DFT results

Crystal; Space group; System; Functional; Remark; Result
trigonal ordered Sc0.25Al0.75N; P3m1, No. 156; -; SevenNet-0+D3(BJ) (machine-learned potential); -; mean atomic volume 11.3 A^3/atom
In2AlAs3; Cm; neutral Cu interstitial, 30-atom cell, from the pure elements; PW91; doubtful: it includes the strain energy of another functional's geometry; defect formation enthalpy ΔHf 1.68 eV
tetragonal LiSbTe2(100); P-421m, No. 113; 7.3 Å film; hybrid DFT (HSE06); -; electron affinity χ 4.08 eV
Ge3N4; I-43d; neutral F interstitial, 28-atom cell, N-rich; SevenNet-0 (machine-learned potential); -; defect formation enthalpy ΔHf 1.28 eV
TaVSb2O10; Cm; -; DFT (LDA); -; mean atomic volume 13.0 A^3/atom
Li5TiP3; P-1; -; DFT-PBEsol; -; "calculated widest gap in the density of states around EF 0.610 eV; calculated E_LUMO − E_HOMO 0.610 eV"
MgRuO3; R3c; -; DFT-PBE; -; E_f -1.60 eV per atom
hexagonal SbNbS4; P-6m2, No. 187; -; DFT (LDA); doubtful; density of states N(E) averaged over approximately EF ± 0.4 eV 0.579 states/eV per atom
rhombohedral BaSnPCl; R3m, No. 160; -; rev-vdW-DF2; -; mean atomic volume 31.5 A^3/atom
Bi2Sb2SeTe5; Cm; neutral Bi vacancy (site 2 of 2), 30-atom cell; DFT (LDA); -; largest local magnetic moment (spin contribution) 0.211 μB
monoclinic In2Al8P5Sb2As3; Cm, No. 8; -; MACE-MPA-0 (machine-learned potential); -; mean atomic volume 24.0 A^3/atom
tetragonal Zn4TeSe2S; P-42m, No. 111; Zn(i) (q = 0), 32-atom cell, from the pure elements; DFT (r2SCAN); doubtful: it includes the strain energy of another functional's geometry; defect formation enthalpy ΔHf 3.36 eV